Simulation summary

Q: What does DFT-r2SCAN give for Sc$_{3}$TeSe (P2$_{1}$/m, No. 11)?
A: The elongation of the equilibrium shape is 1.13, the flatness of the equilibrium shape is 1.092, the share of the equilibrium shape on its main form of face is 15 %, the mean surface energy of the equilibrium shape is 0.76 J/m², the formation energy of a 5 nm particle is -1.065 eV per atom and the sphericity of the equilibrium shape is 0.95.

Task: estimate the DFT-HSE06 result for gallium(I) tetrachloroaluminate (GaAlCl$_{4}$) (Pnna, No. 52).
Answer: calculated band gap 5.25 eV

Q: What does DFT-r2SCAN give for the (100) surface of HfZrP (Pnnm)?
A: The adsorption energy of whole H2 in r2SCAN is -0.26 eV.

Task: estimate the RPBE result for PdAu$_{6}$Zn$_{2}$ (301) (P4$_{2}$/mnm, No. 136).
Answer: adsorption energy of H by RPBE 0.04 eV, adsorption energy of OOH by RPBE 3.941 eV and adsorption energy of H less that of OOH by RPBE -3.90 eV

Task: estimate the r2SCAN+rVV10 result for W$_{7}$MoSe$_{16}$ (P-6m2, No. 187).
Answer: net moment 0.00 μB per atom

Q: What does r2SCAN+U give for the (10-14) surface of KCrO2 (R-3m)?
A: The surface energy is 0.69 J/m².

Task: estimate the r2SCAN+rVV10 result for Tl2Ni3S4 (Fmmm).
Answer: net moment 0.00 μB per atom

Q: What does r2SCANh give for Zn16Ti16O47S (P1)?
A: The energy of formation is -2.62 eV per atom.

Q: What does DFT-r2SCAN give for BaIn$_{6}$ (I4/mmm, No. 139)?
A: The energy of formation is -0.31 eV per atom.

Q: What does py-sc-fermi, on r2SCAN's energies with HSE06's band edges give for MgCdSeS (P3m1, No. 156)?
A: The log10 of the free holes per cm³ at 300 K is 15.3.

Task: estimate the DFT-r2SCAN result for Ti$_{7}$TaN$_{8}$ (100) (Fm-3m, No. 225) (remark: on the Ti3TaN4 side of (100), O next to Ta, H to N).
Answer: energy of H2O's fragments side by side in r2SCAN -0.90 eV

Task: estimate the DFT-r2SCAN result for NiAs-type nickel bismuthide.
Answer: volume 19.2 Å³ per atom

Q: What does DFT-r2SCAN give for RuLaCa2O6 (Pc)?
A: The largest atomic moment is 1.60 μB, the magnetisation is 0.00 T and the lead of parallel spins over the best other order is -15 meV per magnetic atom.

Q: What does DFT-r2SCAN give for KNaNdTaO$_{5}$ (111) (P4/nmm, No. 129)?
A: The surface energy is 0.75 J/m².

Task: estimate the DFT-HSE06 result for KGa$_{2}$PS$_{6}$ (P1, No. 1).
Answer: energy of formation -0.78 eV per atom

Task: estimate the the study of doping limits (r2SCAN+rVV10, against HSE06's band edges) result for Cd3TeS2 (Cc).
Answer: n-type doping limit below the conduction-band bottom -0.628 eV and p-type doping limit above the valence-band top -0.05 eV